DFT results

H interstitial near the amorphous HfO2/amorphous In2O3 interface, 1.7 Å into the amorphous In2O3 from interface 2, bonded to 1 O at charge +1, bonded to 2 In at charge -1 | hybrid DFT (HSE06) (remark: one site in one model; one charge is only metastable; this method missed its lab check) | transition level above valence band of amorphous In2O3 (+1/-1) 3.88 eV | transition level below conduction band of amorphous In2O3 (+1/-1) -1.84 eV | transition level above valence band of amorphous HfO2 (+1/-1) 3.91 eV | transition level below conduction band of amorphous HfO2 (+1/-1) 1.65 eV